DFT results

Crystal	Symmetry	System	Functional	Remark	Result
hexagonal YF$_3$	P6$_3$/m	p-type conduction	HSE06+SOC	-	highest power factor over relaxation time (300 K) 12 ×10¹⁰ W/(m K² s); highest power factor over relaxation time (600 K) 18 ×10¹⁰ W/(m K² s); highest power factor over relaxation time (900 K) 21 ×10¹⁰ W/(m K² s)
monoclinic BaC$_2$	C2/c	p-type conduction	HSE06+SOC	-	highest power factor over relaxation time (300 K) 27 ×10¹⁰ W/(m K² s); highest power factor over relaxation time (600 K) 38 ×10¹⁰ W/(m K² s); highest power factor over relaxation time (900 K) 39 ×10¹⁰ W/(m K² s)
cubic TiSrF$_6$	Fm$\bar{3}$m	electrons as charge carriers	r2SCAN+SOC	The electrons are so heavy that they may hop rather than move in bands, which the calculation assumes	highest power factor over relaxation time (300 K) 14 ×10¹⁰ W/(m K² s); highest power factor over relaxation time (600 K) 9.9 ×10¹⁰ W/(m K² s); highest power factor over relaxation time (900 K) 7.0 ×10¹⁰ W/(m K² s)
MgSiAsP	Cc	electrons	HSE06+SOC	-	highest power factor over relaxation time (with a coefficient of at least 100 microvolt per K, 300 K) 2.4 ×10¹⁰ W/(m K² s); highest power factor over relaxation time (with a coefficient of at least 100 microvolt per K, 600 K) 8.5 ×10¹⁰ W/(m K² s); highest power factor over relaxation time (with a coefficient of at least 100 microvolt per K, 900 K) 38 ×10¹⁰ W/(m K² s)
Al$_2$MgO$_4$ spinel	Fd$\bar{3}$m	electrons as charge carriers	HSE06+SOC	-	highest power factor over relaxation time (300 K) 2.6 ×10¹⁰ W/(m K² s); highest power factor over relaxation time (600 K) 7.2 ×10¹⁰ W/(m K² s); highest power factor over relaxation time (900 K) 13 ×10¹⁰ W/(m K² s)
LiBaZr2F11	I4/m	holes	HSE06+SOC	The holes are so heavy that they may hop rather than move in bands, which the calculation assumes	highest power factor over relaxation time (300 K) 5.4 ×10¹⁰ W/(m K² s); highest power factor over relaxation time (600 K) 4.8 ×10¹⁰ W/(m K² s); highest power factor over relaxation time (900 K) 4.5 ×10¹⁰ W/(m K² s)
trigonal Ga$_3$Ca$_3$SbSi$_2$O$_{14}$	P321	electrons as charge carriers	HSE06+SOC	-	highest power factor over relaxation time (300 K) 2.8 ×10¹⁰ W/(m K² s); highest power factor over relaxation time (600 K) 7.5 ×10¹⁰ W/(m K² s); highest power factor over relaxation time (900 K) 13 ×10¹⁰ W/(m K² s)
orthorhombic perovskite CaKF$_3$	-	electrons as charge carriers	HSE06+SOC	-	highest power factor over relaxation time (300 K) 3.1 ×10¹⁰ W/(m K² s); highest power factor over relaxation time (600 K) 8.8 ×10¹⁰ W/(m K² s); highest power factor over relaxation time (900 K) 16 ×10¹⁰ W/(m K² s)
Y3AlC	Pm-3m	holes	r2SCAN+SOC	The undoped crystal's own electrons and holes change the coefficient by 10 μV/K or more up to 10²⁰ per cm³ at 300 K, up to 10²¹ at 600 K and up to 10²¹ at 900 K, and the second set's often at heavier doping and lower temperature too. Those values, of which some even have their sign reversed, hang on the overlap, and on giving electrons and holes the same relaxation time. r2SCAN can close a real gap. HSE06 gives these bands no gap	highest power factor over relaxation time (300 K) 7.7 ×10¹⁰ W/(m K² s); highest power factor over relaxation time (600 K) 22 ×10¹⁰ W/(m K² s); highest power factor over relaxation time (900 K) 24 ×10¹⁰ W/(m K² s)
tetragonal Ga$_3$Cs	I$\bar{4}$m2	electrons as charge carriers	r2SCAN+SOC	The undoped crystal's own electrons and holes change the coefficient by 10 μV/K or more up to 10¹⁹ per cm³ at 600 K and up to 10²⁰ at 900 K, and the second set's often at heavier doping and lower temperature too. Those values, of which some even have their sign reversed, hang on the gap, and on giving electrons and holes the same relaxation time. r2SCAN usually makes a gap too narrow. HSE06 gives these bands a gap of 0.43 eV	highest power factor over relaxation time (with a coefficient of at least 100 microvolt per K, 600 K) 27 ×10¹⁰ W/(m K² s)
rhombohedral NbCu$_3$Se$_3$S	R3m	electrons as charge carriers	r2SCAN+SOC	-	highest power factor over relaxation time (300 K) 14 ×10¹⁰ W/(m K² s); highest power factor over relaxation time (600 K) 32 ×10¹⁰ W/(m K² s); highest power factor over relaxation time (900 K) 41 ×10¹⁰ W/(m K² s)
Bi2MgSnO6	#146	holes	r2SCAN+SOC	-	highest power factor over relaxation time (300 K) 20 ×10¹⁰ W/(m K² s); highest power factor over relaxation time (600 K) 34 ×10¹⁰ W/(m K² s); highest power factor over relaxation time (900 K) 36 ×10¹⁰ W/(m K² s)
Ba2AgBi	Fm-3m	holes	HSE06+SOC	-	highest power factor over relaxation time (300 K) 20 ×10¹⁰ W/(m K² s); highest power factor over relaxation time (600 K) 61 ×10¹⁰ W/(m K² s); highest power factor over relaxation time (900 K) 100 ×10¹⁰ W/(m K² s)
triclinic GaS$_2$	P$\bar{1}$	electrons as charge carriers	HSE06+SOC	-	highest power factor over relaxation time (with a coefficient of at least 100 microvolt per K, 300 K) 13 ×10¹⁰ W/(m K² s)
trigonal GaSiTe$_3$	P$\bar{3}$1m	electrons as charge carriers	HSE06+SOC	-	highest power factor over relaxation time (with a coefficient of at least 100 microvolt per K, 300 K) 9.2 ×10¹⁰ W/(m K² s)
K3SiF7	P4/mbm	holes	HSE06+SOC	The holes are so heavy that they may hop rather than move in bands, which the calculation assumes	highest power factor over relaxation time (300 K) 16 ×10¹⁰ W/(m K² s); highest power factor over relaxation time (600 K) 15 ×10¹⁰ W/(m K² s); highest power factor over relaxation time (900 K) 13 ×10¹⁰ W/(m K² s)